GGA-PBEsol run on CrMgRbBr6 (space group P312) finished: elastic stiffness coefficient c44 = 5.90 GPa, maximum spin magnetic moment on a single atom = 2.862 μB, isotropic Poisson ratio (VRH) = 0.303, longitudinal acoustic velocity (polycrystalline average) = 2.660 km/s, isotropic aggregate VS = 1.414 km/s, Debye temperature from elastic wave velocities = 147.1 K
HISS run on AlCu5Ni2Pt2(100) slab (space group C2), 4.2 Å slab finished: work function Φ = 5.0 eV
GAM run on BaH2Cu3V2O10 (space group C2/m), P substituting for O (site 1 of 4), 1 in 20 (remark: not the ground state; doubtful: the moment doesn't fit the electron count, so bands are partly filled on this k-mesh) finished: calculated maximum gap around the Fermi energy = 1.042 eV, calculated energy gap between occupied and unoccupied states = 0.000 eV
r2SCAN+rVV10 run on AgCo (space group P-3m1) finished: N(E) within ~0.2 eV of EF = 0.526 states/eV per atom, mean Fermi velocity ⟨vF⟩ = 5.171 10⁵ m/s, electron spin polarization in an energy window around EF = -48.77 %, maximum spin magnetic moment on a single atom = 2.029 μB
GGA-PBEsol run on Cu2AgPS4 (space group Pmn2_1) finished: strong optical absorption onset E_onset at 10 μm⁻¹ = 2.059 eV, R(589 nm) = 33.92 %, index of refraction n for 589 nm light = 3.715, extinction coefficient k at 589 nm = 0.506, index of refraction n for 193 nm light = 2.288, extinction coefficient k at 193 nm = 1.679
SCAN+rVV10 run on AlGaMgS3Te (space group P1) finished: cell volume per atom = 24 A^3/atom
r²SCAN run on Mn2CrSi (space group Fm-3m), Mn-site Cd, 1 out of 16 finished: N(E) within ~0.4 eV of EF = 0.657 states/eV per atom
r2SCAN+D3(BJ) run on InCuAg4(110) slab (space group P4/mmm), 6.3 Å slab finished: surface energy per unit area = 1.3 J/m^2
HSE06 run on WMoSrS6 (space group C2) (remark: doubtful: it includes the strain energy of another functional's geometry) finished: energy relative to the composition-weighted average of SrW2S6 and SrMo2S6 in their C2/m forms = -2.278 meV/atom
r²SCAN run on Mg2Ge3O8 (space group C2/m) finished: heat of formation = -2.2 eV per atom
r²SCAN run on GaNb6Ti (space group Amm2), Ti-site Hf, 1 out of 4 finished: cell parameter a = 3.383 Å, lattice parameter b = 9.114 Å, c = 9.186 Å, average of the 14 shortest interatomic distances from the doping site = 3.063 Å, per-atom volume change ΔV/V0 = 0.902 %
PBEsol+DMFT run on Al2Ga2Mn3 (space group C2/m) finished: calculated band gap = 0.0 eV